r2SCAN+rVV10 gives initially bare AlN(10-10), after adsorbing 13.0 Cl per nm² (0.93 nm² cell) (remark: a rebuilt layer, which a real surface needn't reach; from a provisional projection) a mean ICOHP of the intact back bonds to Al after the modification (surface N bonded to 1 Cl of the added atoms) of -5.24 eV.